Calculated properties

formula	case	theory	remark	result
a free-standing (101) film of 5 cation layers cut from tetragonal (P42/nmc) HfO2	indexed on a 3.6 × 3.6 × 5.2 Å cell, with 2 × (O replaced by NH) on each face per 45 Å² cell	r2SCAN+rVV10	not checked against measurements; it may have no barrier to the lower form; only metastable	effective coordination number in cation layer 1 (counted from the surface, mean of both faces) 6.3; effective coordination number in cation layer 2 (counted from the surface, mean of both faces) 7.1; effective coordination number in cation layer 3 (counted from the surface, mean of both faces) 7.0
free-standing SnO2 in the rutile structure (P42/mnm, (001) slab, thickness = 7 cation layers)	nothing adsorbed on either face	r2SCAN+rVV10	not checked against measurements	effective coordination number in cation layer 1 (counted from the surface, mean of both faces) 4.0; effective coordination number in cation layer 2 (counted from the surface, mean of both faces) 5.9; effective coordination number in cation layer 3 (counted from the surface, mean of both faces) 6.0; effective coordination number in cation layer 4 (counted from the surface, mean of both faces) 6.0
slab model of the orthorhombic Pca21 ZrO2 (010) surface (free-standing, 4 cation layers)	polar axis [001], F-substituted surfaces, 2 O per 27 Å² on each face exchanged for 2 F apiece	r2SCAN+rVV10	not checked against measurements; it may have no barrier to the lower form; only metastable	effective coordination number in cation layer 1 (counted from the face with the higher vacuum level) 6.3; effective coordination number in cation layer 2 (counted from the face with the higher vacuum level) 6.8; effective coordination number in cation layer 3 (counted from the face with the higher vacuum level) 6.5; effective coordination number in cation layer 4 (counted from the face with the higher vacuum level) 6.6
a free-standing (001) film of 6 cation layers cut from monoclinic (P21/c) Hf0.5Zr0.5O2	Hf and Zr in alternate planes, with 1 × (O replaced by NH) on each face per 27 Å² cell	r2SCAN+rVV10	not checked against measurements; sensitive to the arrangement of H	effective coordination number in cation layer 1 (counted from the face with the higher vacuum level) 4.9; effective coordination number in cation layer 2 (counted from the face with the higher vacuum level) 6.4; effective coordination number in cation layer 3 (counted from the face with the higher vacuum level) 6.6; effective coordination number in cation layer 4 (counted from the face with the higher vacuum level) 6.6; effective coordination number in cation layer 5 (counted from the face with the higher vacuum level) 6.4; effective coordination number in cation layer 6 (counted from the face with the higher vacuum level) 4.9
self-standing TiO2(100) film of 6 cationic layers derived from the bulk brookite structure	planes indexed using lattice constants 9.2, 5.4, 5.1 Å, surface oxygen replaced by NH, 1 on each face of the 28 Å² cell	r2SCAN+rVV10	not checked against measurements	effective coordination number in cation layer 1 (counted from the surface, mean of both faces) 4.3; effective coordination number in cation layer 2 (counted from the surface, mean of both faces) 6.0; effective coordination number in cation layer 3 (counted from the surface, mean of both faces) 5.8
a free-standing (001) film of 6 cation layers cut from θ (C2/m) Al2O3	indexed on a 11.8 × 2.9 × 5.6 Å cell, 2×1 cell, with 1 × (O added as a peroxide) on each face per 34 Å² cell	r2SCAN+rVV10	not checked against measurements	effective coordination number in cation layer 1 (counted from the surface, mean of both faces) 4.7; effective coordination number in cation layer 2 (counted from the surface, mean of both faces) 4.9; effective coordination number in cation layer 3 (counted from the surface, mean of both faces) 4.9
free-standing (01-11) film of 6 cation layers cut from hexagonal (P-3m1) La2O3	3.9 × 3.9 × 6.1 Å cell setting, 2×1 lateral supercell, uptake of 5 HF per 55 Å² of each surface	r2SCAN+rVV10	not checked against measurements	effective coordination number in cation layer 1 (counted from the surface, mean of both faces) 7.3; effective coordination number in cation layer 2 (counted from the surface, mean of both faces) 6.2; effective coordination number in cation layer 3 (counted from the surface, mean of both faces) 6.2